Within r²SCAN+rVV10, a two-dimensional structure of MoZnF6 is found to have a highest spin magnetic moment among all atomic sites of 1.259 Bohr magnetons.